PtRu<sub>6</sub> (space group C2/m, #12), (100) surface plane, 13.3 Å thick film by r2SCAN (remark: doubtful: it includes the strain energy of another functional's geometry) → surface energy 2.82 J/m²
AlAuHf (space group P-6m2, #187), (11-20) surface plane, 6.6 Å thick film by LDA+SOC → density of states within about 0.2 eV of the Fermi level 0.867 states/eV per atom
Pb3SnS4 (space group Amm2), neutral S-on-Pb antisite (site 1 of 2), 24-atom cell, from the pure elements by r2SCAN+rVV10 → formation energy 2.75 eV
ε-FeSi (space group P213), W substituting for Fe, 1 in 16 by LDA (remark: doubtful: the moment doesn't fit the electron count, so bands are partly filled on this k-mesh) → theoretical gap between filled and empty levels 0.000 eV
cubic Rb2TiF6 (space group Fm-3m), O substituting for F, 1 in 24 by mBEEF → net spin moment of the cell 1 μB, largest spin moment on one atom 0.784 μB
Ga<sub>8</sub>N<sub>3</sub>P<sub>3</sub>Sb<sub>2</sub> (space group Cm, #8) by MACE-MPA-0 (machine-learned potential) → shear modulus (Hill average) 24.78 GPa, Young's modulus (Hill average) 62.08 GPa, Poisson's ratio (Hill average) 0.253
Sn<sub>2</sub>Ni<sub>4</sub>Ca (space group I4/mcm, #140), (101) surface plane, 13.6 Å thick film by LDA → work function 4.10 eV
Ag<sub>6</sub>Pd<sub>2</sub>Pt (space group C2/m, #12) by vdW-DF3-opt2 (remark: doubtful) → density of states within about 0.2 eV of the Fermi level 0.277 states/eV per atom
NbSiBi (space group P4/nmm, #129) by PBEsol → volume 19.1 Å³ per atom
InAuLu (space group P-62m, #189), (10-10) surface plane, 13.3 Å thick film by r2SCAN → mean distance to the nearest neighbour 2.863 Å, distance between the film's outermost nuclei 11.78 Å, shortest distance between two atoms 2.805 Å
ordered Ga<sub>0.6</sub>Al<sub>0.4</sub>P<sub>0.8</sub>Sb<sub>0.2</sub> (space group Cm, #8) by GFN1-xTB (tight binding) → volume 23.1 Å³ per atom
ZrS2 (space group R-3m), sheet, 3 layers by rVV10 → hole mass (harmonic mean over directions) 0.278 m_e
NiPd<sub>3</sub> (space group P4/mmm, #123), neutral Pd on the Ni site, 32-atom host supercell by PBEsol → density of states within about 0.4 eV of the Fermi level 1.467 states/eV per atom, spin polarisation near the Fermi level -35.01 %, net spin moment of the cell 13.38 μB, largest spin moment on one atom 0.923 μB
Ba2Pt2In (space group C2/c), (100) surface, 10.1 Å film by r2SCAN → theoretical band gap 0.00 eV
HfCu<sub>2</sub>Tl<sub>2</sub>S<sub>4</sub> (space group C2/m, #12), (010) surface plane, 5.6 Å thick film by PBEsol → theoretical band gap 0.81 eV
Zn<sub>3</sub>S<sub>2</sub>Te (space group P3m1, #156), substitutional I impurity at the S site (site 1 of 2), with 25% iodine by PBEsol (remark: doubtful) → net spin moment of the cell 0.439 μB, largest spin moment on one atom 0.090 μB